Task: estimate the rev-vdW-DF2 result for the reaction CCHCHCHCHCC* → CCHCHCCHCC* + H* on Mo(110) (remark: this method missed its lab check).
Answer: energy barrier for the surface reaction from the adsorbed initial state 0.60 eV

Q: What does RPBE//rev-vdW-DF2 give for the reaction HF* → F* + H* on Ru(0001) precovered with 9.8 O per nm² (1.02 nm² cell)?
A: The energy barrier for the surface reaction from the adsorbed initial state is 1.05 eV, the E$_{a}$ of the reverse step, with the products adsorbed apart as the reference is 0.78 eV and the transition-state energy relative to the gas-phase reactant is 1.05 eV.

Task: estimate the RPBE//rev-vdW-DF2 result for the elementary step CH$_{2}$C(OH)CHCO* + * → CH$_{2}$C(O)CHCO* + H* on Rh(111).
Answer: energy barrier for the surface reaction from the adsorbed initial state 0.68 eV and transition-state energy relative to the gas-phase reactant -0.64 eV

Q: What does rev-vdW-DF2 give for Ir(hfac)(CO)$_{2}$* dissociation to Ir(CO)$_{2}$* + hfac* on the (211) facet of iridium (hfac: hexafluoroacetylacetonate) (remark: this method missed its lab check)?
A: The energy barrier for the surface reaction from the adsorbed initial state is 0.31 eV and the transition-state energy relative to the gas-phase reactant is -3.90 eV.

Q: What does r2SCAN+rVV10//rev-vdW-DF2 give for the reaction SiCH3* → CH3* + Si* on Si-terminated tetragonal WSi2(112) (remark: the same calculation in rev-vdW-DF2 missed its lab check)?
A: The energy barrier for the surface reaction from the adsorbed initial state is 1.18 eV.

Task: estimate the optB88-vdW//rev-vdW-DF2 result for the reaction Ti(N(CH3)2)2(Cp)* → Ti(N(CH3)2)(Cp)* + N(CH3)2* on Si-terminated C54-TiSi2(111) (remark: the same calculation in rev-vdW-DF2 missed its lab check).
Answer: energy barrier for the surface reaction from the adsorbed initial state 0.30 eV

Task: estimate the RPBE//rev-vdW-DF2 result for the reaction Ta(CH3O)(NH)* → Ta(NH)* + CH3O* on N-terminated ε-TaN(10-11).
Answer: energy barrier for the surface reaction from the adsorbed initial state 1.28 eV

Q: What does optB88-vdW//rev-vdW-DF2 give for the reaction Ni(tmeda)Cl* → NiCl* + tmeda* on Ni/Si-terminated NiSi(111) (tmeda: tetramethylethylenediamine) (remark: the same calculation in rev-vdW-DF2 missed its lab check)?
A: The energy barrier for the surface reaction from the adsorbed initial state is 0.47 eV.

Task: estimate the RPBE//rev-vdW-DF2 result for *Mo(NH)(PF$_{3}$)$_{3}$ → *Mo(PF$_{3}$)$_{3}$ + *NH on β-Mo$_{2}$N(001) (Mo/N-terminated).
Answer: energy barrier for the surface reaction from the adsorbed initial state 0.42 eV

Q: What does r2SCAN+rVV10//rev-vdW-DF2 give for SiICH$_{2}$CHCH$_{2}$* → CH$_{2}$CHCH$_{2}$* + SiI* on Ni-terminated δ-Ni$_{2}$Si(100) (lattice parameters b < a < c) (remark: the same calculation in rev-vdW-DF2 missed its lab check; the saddle has no imaginary mode on a rigid slab; an earlier saddle may be higher)?
A: The energy barrier for the surface reaction from the adsorbed initial state is 0.87 eV.

Q: What does r2SCAN+rVV10//rev-vdW-DF2 give for the dissociation of adsorbed Al(CH$_{3}$)I$_{2}$ into adsorbed Al(CH$_{3}$)I and I on the Al/Sc-terminated Al$_{3}$Sc(111) surface (remark: the same calculation in rev-vdW-DF2 missed its lab check)?
A: The energy barrier for the surface reaction from the adsorbed initial state is 0.05 eV and the transition-state energy relative to the gas-phase reactant is -2.21 eV.

Task: estimate the rev-vdW-DF2 result for the reaction C2H5* → CH3* + CH2* on Hf/N-terminated HfN(100) (remark: this method missed its lab check; the program warned about an electronic state).
Answer: energy barrier for the surface reaction from the adsorbed initial state 1.84 eV

Q: What does optB88-vdW//rev-vdW-DF2 give for CHC(C)CHCHC(ads) → CHCHC(ads) + CHCC(ads) on NiSi$_{2}$(111) with Si termination (remark: the same calculation in rev-vdW-DF2 missed its lab check; the surface itself rearranges)?
A: The energy barrier for the surface reaction from the adsorbed initial state is 1.02 eV.

Q: What does r2SCAN+rVV10//rev-vdW-DF2 give for the reaction Al(iPr-amd)(CH3)* → Al(iPr-amd)* + CH3* on Cu(111) (iPr-amd: N,N'-diisopropylacetamidinate) (remark: the same calculation in rev-vdW-DF2 missed its lab check)?
A: The energy barrier for the surface reaction from the adsorbed initial state is 0.60 eV.